We ran r²SCAN on Na6(PO4)2·H2O (C2/c, no. 15) and found that its electron density of states mass is 0.49 m_e, its effective density of conduction states at 300 K is 8.7e+18 per cm³, its distance to the next conduction band is 0.47 eV, its hole mass is 27 m_e, its hole density of states mass is 20 m_e and its effective density of valence states at 300 K is 2.3e+21 per cm³. We ran r²SCAN+U on Ca3Fe2Zr2SiO12 (I41/acd) and found that its electron density of states mass is 16 m_e, its effective density of conduction states at 300 K is 1.6e+21 per cm³, its distance to the next conduction band of its spin is 0.00 eV, its hole mass is 17 m_e, its hole density of states mass is 13 m_e and its effective density of valence states at 300 K is 1.2e+21 per cm³. We ran r²SCAN+rVV10 on Cs3ICl2 (P-3m1, no. 164) and found that its electron density of states mass is 0.40 m_e, its effective density of conduction states at 300 K is 6.3e+18 per cm³, its distance to the next conduction band is 1.16 eV, its hole mass is 5.5 m_e, its hole density of states mass is 8.2 m_e and its effective density of valence states at 300 K is 5.9e+20 per cm³. When Lu3O4Br (Cmcm) is calculated with r²SCAN, the electron density of states mass is 0.38 m_e, the effective density of conduction states at 300 K is 5.8e+18 per cm³, the distance to the next conduction band is 0.81 eV, the hole mass is 3.2 m_e, the hole density of states mass is 3.2 m_e and the effective density of valence states at 300 K is 1.4e+20 per cm³. We ran r²SCAN+rVV10 on AgCmTe2 (P-421m, no. 113) and found that its electron density of states mass is 0.70 m_e, its effective density of conduction states at 300 K is 1.5e+19 per cm³, its distance to the next conduction band of its spin is 0.03 eV, its hole mass is 0.50 m_e, its hole density of states mass is 0.52 m_e and its effective density of valence states at 300 K is 9.4e+18 per cm³. We ran r²SCAN+U on MgVSiO5 (P1, no. 1) and found that its electron density of states mass is 9.1 m_e, its effective density of conduction states at 300 K is 6.9e+20 per cm³, its distance to the next conduction band of its spin is 0.01 eV, its hole mass is 8.7 m_e, its hole density of states mass is 9.9 m_e and its effective density of valence states at 300 K is 7.9e+20 per cm³. We ran r²SCAN+rVV10 on MgSn3Cl8 (C222) and found that its electron density of states mass is 0.70 m_e, its effective density of conduction states at 300 K is 1.5e+19 per cm³, its distance to the next conduction band is 0.13 eV, its hole mass is 0.30 m_e, its hole density of states mass is 0.67 m_e and its effective density of valence states at 300 K is 1.4e+19 per cm³. We ran r²SCAN on Na2HgThS4 (P2/m) and found that its electron density of states mass is 0.36 m_e, its effective density of conduction states at 300 K is 5.3e+18 per cm³, its distance to the next conduction band is 0.63 eV, its hole mass is 1.2 m_e, its hole density of states mass is 2.5 m_e and its effective density of valence states at 300 K is 9.8e+19 per cm³.